crystal & space group & theory & result \\
\hline
monoclinic ZnPd2Si & P2_1, No. 4 & r²SCAN & density 9.05 g/cm³; cohesive energy 4.13 eV/atom; states at Fermi level 0.235 per eV per atom \\
hexagonal Mo2Ti2GeC3 & P6_3/mmc, No. 194 & r²SCAN & density 7.11 g/cm³; energy above competing phases 36 meV/atom; cohesive energy 6.49 eV/atom; states at Fermi level 0.51 per eV per atom \\
SiB12C2 & Cm & r²SCAN & density 2.65 g/cm³; cohesive energy 6.35 eV/atom \\
CoNiGaGe2 & P3m1 & GGA-PBEsol & density 8.11 g/cm³; energy above competing phases 66 meV/atom; states at Fermi level 0.37 per eV per atom \\
trigonal Ta2KRbTe2O12 & P312, No. 149 & HSE & density 5.20 g/cm³; energy above competing phases 61 meV/atom \\
CaPbZnWO6 & Pc & r²SCAN+rVV10 & density 8.11 g/cm³; cohesive energy 5.53 eV/atom \\
rhombohedral Ga2Se2S & R3m, No. 160 & r²SCAN+rVV10 & density 4.96 g/cm³; energy above competing phases 93 meV/atom; cohesive energy 3.55 eV/atom \\
orthorhombic CrAsO3 & Pnma, No. 62 & r²SCAN+U & density 5.50 g/cm³; energy above competing phases 139 meV/atom \\